Computed values

crystal  case  functional  remark  result
amorphous In-Ga-Zn oxide (In:Ga:Zn = 5:1:3)  O atom (bonded to 1 In, 1 Ga and 2 Zn at 1.86 to 2.16 Å), defect-free, quenched sample 5  r2SCAN with semicore states  such values missed their lab check; a learned potential made the glass  ¹⁷O quadrupole coupling constant (C_Q) -2.07 MHz
(110)-oriented aluminum with 2.2 × 10¹⁴ oxygen atoms/cm² added to its bare surface  recoil ejection of AlO from the surface, recoil of 8.59 eV along the outward normal given to the entire AlO group with the ligands it shares with neighbours, 6 Al–Al, 1 Al–O and 2 O–Al surface bonds, Al 1.29 Å beneath the top atom, cell area 0.90 nm², 0 K, one trajectory  r2SCAN molecular dynamics  -  emission angle with respect to the normal at the moment the aluminum escapes the surface 14 degrees; E_∥ of Al as it clears the surface 0.02 eV; total kinetic energy of the slab atoms at the moment the Al comes clear 2.75 eV; largest displacement of any substrate atom when the aluminum atom breaks free of the surface 0.87 Å